DFT results

Task: estimate the PBEsol result for a neutral Ge-site vacancy in Ge<sub>2</sub>SiN<sub>4</sub> in I-42d, #122 (28-atom cell).
Answer: average outward displacement of the defect's nearest neighbors 0.046 Å and maximum host-atom displacement 0.126 Å

Q: What does PBEsol give for a neutral P-on-As antisite in CaFe<sub>2</sub>PAs in I4mm, #107 (25-atom cell)?
A: The average outward displacement of the defect's nearest neighbors is -0.037 Å and the maximum host-atom displacement is 0.038 Å.